DFT results

PBEsol predicts that the neutral point defect Ni_Zr (next to 5 As, 1 Ni and 4 Pd) in Zr3Pd3NiAs4 (Pm) (33-atom simulation cell, with respect to the elemental phases) has a formation energy E_f of 3.14 eV.
SevenNet-0 (machine-learned potential) gives the (10-11) surface plane of Eu2O2S (P-3m1) (11.9 Å thick) a surface energy of 0.95 J/m2.